{"formula": "La₄ZnSe₃", "sg": "#139", "xc": "r²SCAN+rVV10", "R(450 nm) [%]": 19, "R(550 nm) [%]": 36, "R(633 nm) [%]": 45, "R(650 nm) [%]": 46}